B3LYP-D4/C-PCM with 12 explicit outer waters predicts that aqueous [Zn(C2H2N3)(H2O)5]⁺ (octahedral, singlet, ligand bound by 1 ring N; ligand, in any protonation state: 1,2,3-triazole) has a mean bond length from Zn to the ligand's ring N of 2.100 Å, a mean bond length from Zn to water of 2.169 Å, a number of hydrogen bonds donated to the outer waters of 8 and a number of hydrogen bonds accepted from the outer waters of 7.